Calculated properties

At the r2SCAN+U level, CrRuCl6 in P2/c shows an E_f of -1.09 eV atom⁻¹. At the r2SCAN+U level, Y2Mn2O7 in Fd-3m shows an E_f of -2.91 eV atom⁻¹. According to r2SCAN+U, MoO in P42/mmc, tetragonal has an E_f of -1.36 eV atom⁻¹. According to r2SCAN, Li2CoInO4 in C2/m, monoclinic has an E_f of -1.80 eV atom⁻¹. According to r2SCAN, Rb3Na2Y5O10 in P-1, triclinic has an E_f of -2.94 eV atom⁻¹. At the r2SCAN+U+rVV10 level, MnScTiO4 in C2/c, monoclinic shows an E_f of -3.11 eV atom⁻¹. According to r2SCAN+rVV10, KMnCl3 in Pm-3m, cubic has an E_f of -1.94 eV atom⁻¹. Experimentally, KMnCl3 (phase not stated) has a formation enthalpy of -223.4 kcal/mol (298 K, solution calorimetry). At the r2SCAN level, YOs3B2 in Imma, orthorhombic shows an E_f of -0.37 eV atom⁻¹. According to r2SCAN, Ba2La2Co4O11 in Pmmm has an E_f of -2.31 eV atom⁻¹. At the HSE06+D3 level, PdSeS in P212121 shows an E_f of -0.37 eV atom⁻¹. At the PBE+U level, Tl2NiMnCl6 in P4/mmm, tetragonal shows an E_f of -1.25 eV atom⁻¹. At the r2SCAN+U level, Cs3CoFeO5 in Ama2 shows an E_f of -1.49 eV atom⁻¹. At the r2SCAN+rVV10 level, Na2CrBr4 in C2/m shows an E_f of -1.43 eV atom⁻¹. According to PBE, SiAs2O4F2 in P1, triclinic has an E_f of -1.99 eV atom⁻¹. At the r2SCAN0 level, Ra2MgCl6 in Fm-3m, cubic shows an E_f of -2.68 eV atom⁻¹. According to r2SCAN, LiZr3N4 in R-3m has an E_f of -1.68 eV atom⁻¹. At the PBE level, LuNi2 Laves phase in Fd-3m shows an E_f of -0.49 eV atom⁻¹. At the r2SCAN+U level, Ni4Ta2O9 in Pbcn shows an E_f of -2.16 eV atom⁻¹. At the PBE level, KNiIO6 in P-6c2, hexagonal (without spin polarization) shows an E_f of -0.73 eV atom⁻¹. According to r2SCAN+D4, CuCd(OH)4 in P21 has an E_f of -1.02 eV atom⁻¹. According to r2SCAN, RbK3Ni4O8 in Cmm2 has an E_f of -1.19 eV atom⁻¹. At the r2SCAN level, BaMgPt in Pnma shows an E_f of -0.73 eV atom⁻¹. According to r2SCAN+rVV10, CuCo2O4H in R-3m, rhombohedral has an E_f of -1.22 eV atom⁻¹. At the r2SCAN level, Ba2Be2HfO6 in Immm, orthorhombic shows an E_f of -3.21 eV atom⁻¹.